Simulation summary

PBEsol + Landauer transport run on the (50-51) twin boundary in WC-type MoP (remark: the same calculation in r2SCAN missed its lab check on pure metals' clean boundaries; a lower structure may exist) finished: areal resistance = 2.14 fΩ m², average electron reflection coefficient = 57.2 %, area-normalised Landauer conductance, G/A = 0.2673 ×10¹⁵ S/m²